Simulation summary

Task: estimate the rSCAN result for HfCo2Sn [Fm-3m] (on the lattice of TiCo2Sn).
Answer: density of states within about 0.2 eV of the Fermi level 0.174 states/eV per atom, mean Fermi velocity 5.509 10⁵ m/s, spin polarisation near the Fermi level 99.97 % and largest spin moment on one atom 1.133 μB